Simulation summary

According to DD-PBE0 on HSE06 geometries, a silicon–vacancy defect pair (Si_{Hf}–V_{Hf}) in hafnium orthosilicate (space group #141) (charge 0, spin 1, about C1 symmetry, nucleus: Hf with 8 O at 1.98 to 2.38 Å, 3.98 Å from the atom with the most spin) (remark: the isotropic part lacks core polarization) has a ¹⁷⁷Hf Fermi contact hyperfine interaction of -5.78 MHz and an axial part (A∥ − A_iso)/2 of the ¹⁷⁷Hf hyperfine tensor of -0.23 MHz.
According to LC-ωPBE-D3(BJ)/SMD//B3LYP-D4 with no outer waters and a literature proton hydration energy, aqueous dissociation ([La(C5H7O2)(H2O)7]^2+ = [La(C5H7O2)(OH)(H2O)4]^+ + 2 H2O + H^+) (ligand, in any protonation state: acetylacetonate) (remark: the same calculation in ωB97M-V/SMD missed its lab check; the method's mean absolute error on like measurements is 4.1 log units) has an acid dissociation constant (pKa) at 25 °C of 12.9.
According to rev-vdW-DF2, solid C4H10BCl3O (SMILES CC[O+](CC)[B-](Cl)(Cl)Cl) (molecular crystal, space group Pbcn, 8 formula units per primitive cell) (remark: this method missed its lab check on differences between like compounds; melting and decomposition are ignored; this functional's sublimation energies depend on the pseudopotentials) has a log10(p_vap/Pa) at 25 °C of -1.5, a log10(p_vap/Pa) at 50 °C of -0.2, a log10(p_vap/Pa) at 100 °C of 1.9, a log10(p_vap/Pa) at 150 °C of 3.4 and a temperature for a sublimation pressure of 1 Torr of 381 K.
According to DD-RSH-CAM, niobium at the indium position in InAl3As4 (space group #215) (chemically ordered alloy) has a nearest-neighbour Nb–As distance, charge state -1 of 2.56 angstrom and a Nb off-site displacement, q = -1 of 0.09 angstrom.